Simulation summary

With LDA, we obtain for CsPbI2Cl (space group Pmn21, No. 31) (remark: doubtful: it includes the strain energy of another functional's geometry) a ΔH_mix relative to CsPbI3 (Pnma) and CsPbCl3 (Pnma) of 14.22 meV per atom.